Computed values

Compound, Space group, Theory, Density of electronic states g(E) within roughly 0.2 eV on either side of the Fermi level [states/eV per atom]
rhombohedral Al3RuZr2, R-3m, LAK, 0.766